Calculated properties

With r2SCAN ΔSCF on r2SCAN+rVV10 geometries, we obtain for a surface Ru atom (bonded to 2 H and 9 Ru; level with the adsorbate-free surface's top heavy atom; one of 2 alike) beside reacted hexafluorobutadiene (turned into C4HF6 (with H from the slab, on Ru)) on Ru(0001), with a full layer of H in fcc hollows (coverage 0.99 per nm²) (remark: its lab check passed, but had no case like this; other products may be lower) a Ru 3d5/2 core-electron binding energy (CEBE) from E$_{F}$ on a scale anchored to one measured line of 279.71 eV, a Ru 3d5/2 relative binding energy (substrate line set to zero) of -0.28 eV, a Ru 3d5/2 initial-state shift vs. the substrate line of -0.22 eV and a final-state (screening) contribution to the Ru 3d5/2 binding energy shift from the substrate line of -0.06 eV.
Calculations on a surface Ru atom (bonded to H, 6 Al and 4 Ru, and to S of the adsorbate; 0.2 Å above the adsorbate-free surface's top heavy atom) beside reacted MeSH (split into CH3S (on Ru) and H (on Ru)) on clean (110) surface of RuAl (at a coverage of 1.00/nm²) with RPBE ΔSCF on r2SCAN+rVV10 geometries (remark: its lab check passed, but had no case like this; its calibration, in a metal, may not carry over; other products may be lower) yield a Ru 3d5/2 core-electron binding energy (CEBE) from E$_{F}$ on a scale anchored to one measured line of 279.13 eV.